Computed values

SrCu₃O₄ in Cmmm was studied in GGA-PBEsol (remark: doubtful), where its V/N equals 13.1 Å³ per atom.

Within r2SCAN meta-GGA, gallium-site gold (Au_Ga) (site 2 of 3) in Ca₂ZnGa₄Al₃ in C222 (1 out of 12) is found to have a lattice parameter along the a axis of 5.982 angstrom, a b-axis lattice constant of 5.971 angstrom, a unit cell dimension c of 11.00 angstrom, an average distance from the impurity site to the 4 nearest atoms of 2.559 angstrom and a relative variation of the volume per atom of -0.475 %.